First-principles data

rev-vdW-DF2 run on SiH₃ adsorbed on the Si-terminated NbSi₂(101̄2) surface pre-covered by 6.5 Br nm⁻², 1.53 nm² cell (remark: the surface itself rearranges) finished: shortest Si–Nb bond length between adsorbate and surface = 2.71 angstrom, shortest bond from adsorbate Si to surface Si = 2.78 angstrom, shortest H–Nb bond length between adsorbate and surface = 1.92 angstrom, length of the longest Si-H bond within the adsorbed species = 1.67 angstrom